Calculated properties

PET-OMat-S (machine-learned potential) predicts that Nb3Co8Pt (space group P3m1) has a C44 of 78.17 GPa, a Hill-averaged Poisson ratio of 0.292, a longitudinal acoustic velocity (polycrystalline average) of 5.409 km s⁻¹, a transverse sound velocity v$_t$ of the polycrystalline aggregate of 2.933 km s⁻¹ and a Debye temperature from elastic constants of 418.5 K.